[LDA] antifluorite Na2Se (remark: doubtful): hole effective mass mh* harmonically averaged over directions = 0.696 m0
[PBE] C15 LaRu2 (space group Fd-3m, #227), substitutional Cu on the Ru site, site fraction 1/16: lattice parameter along the a axis = 7.705 Å, ⟨dNN⟩ (dopant site, 6-fold coordination) = 2.736 Å, relative variation of the volume per atom = -0.406 %
[PBEsol] ordered Mg0.4Zn0.6Te (010) (space group R3m, #160), t_film = 8.7 Å: ionization energy = 5.52 eV
[LDA] YBi3Cl12 (space group Im-3m, #229): bulk elastic modulus = 39 GPa
[LDA] TaSnS2Se2 (space group Pm): density of states N(E) averaged over approximately EF ± 0.2 eV = 0.396 states/eV per atom
[PET-OMat-S (machine-learned potential)] HfZr2N3 (space group I4/mmm), Ta substituting for Hf, 1 in 5: substitutional energy = 1.80 eV
[RPBE] Ru (111) (space group Fm-3m, #225), t_film = 8.7 Å: density of states N(E) averaged over approximately EF ± 0.2 eV = 1.637 states/eV per atom
[HSE06@PBE] ordered ZnIn0.5Al1.5O4 (space group P1, #1), neutral O monovacancy (site 5 of 8), 28-atom simulation cell: computed largest spacing between adjacent energy levels near the Fermi level = 3.035 eV, computed energy gap between occupied and unoccupied states = 3.035 eV
[EAM (force field)] Ta2W2Mo3 (110) (space group C2/m, #12), t_film = 13.1 Å: specific surface energy = 2.61 J m⁻²
[r2SCAN] Mn3Sn (0001) (space group P6_3/mmc, #194), t_film = 4.3 Å: density of states N(E) averaged over approximately EF ± 0.2 eV = 0.795 states/eV per atom, spin polarisation in the vicinity of the Fermi level = -48.75 %, maximum atom-resolved spin moment = 3.773 Bohr magnetons
[PBEsol] CdHg2Zn2Te5 (space group Cm), neutral Hg-on-Zn antisite (site 2 of 2), 30-atom cell, from the pure elements (remark: doubtful: it includes the strain energy of another functional's geometry): formation energy = 0.68 eV
[r2SCAN] SrMg3 (space group P6_3/mmc, #194): average volume per atom = 30.0 A^3/atom
[LDA] Sr2LaFeO6 (space group R-3, #148): maximum atom-resolved spin moment = 2.404 Bohr magnetons
[PET-MAD-S 1.6 (machine-learned potential)] cuprite Cu2O (111), t_film = 4.9 Å: specific surface energy = 1.02 J m⁻²
[PBEsol] In2PAs (space group Pm): lattice parameter along the a axis = 7.321 Å, b = 4.232 Å, unit cell dimension c = 10.36 Å, ρ = 5.207 g/cm3, mean NN distance = 2.574 Å, conventional unit cell angle β = 90.06 °
[PBEsol] In2YAlN4 (space group P3m1, #156): lattice parameter along the a axis = 3.487 Å, unit cell dimension c = 11.21 Å, ρ = 5.645 g/cm3, mean NN distance = 2.068 Å, mean nearest-neighbour (NN) distance of aluminum for a coordination number of 4 = 2.027 Å